{"formula": "isolated neutral B–Fe atom pair", "case": "lowest electronic state found, relative to the separate atoms", "xc": "scalar-relativistic MP2", "remark": "not checked against measurements; far from CCSD(T), as second order isn't enough", "energy relative to the separated atoms at R = 1 Å [eV]": 12.63, "energy relative to the separated atoms at R = 1.1 Å [eV]": 5.871, "energy relative to the separated atoms at R = 1.3 Å [eV]": -1.998, "energy relative to the separated atoms at R = 1.4 Å [eV]": -3.938}
{"formula": "isolated neutral O–Os atom pair", "case": "lowest electronic state found, relative to the separate atoms", "xc": "scalar-relativistic Hartree-Fock", "remark": "not checked against measurements", "energy relative to the separated atoms at R = 0.5 Å [eV]": 899.1, "energy relative to the separated atoms at R = 0.6 Å [eV]": 488.4, "energy relative to the separated atoms at R = 0.7 Å [eV]": 268.1}